Calculated properties

We ran r2SCAN+rVV10 on the (121) surface of La2ReO5 (I4/m) and found that its surface energy is 1.23 J/m².
When Ti₄Re₃Ni (#229) is calculated with DFT (r2SCAN) (remark: the magnetic order is undecided), the net moment is 0.05 μB per atom.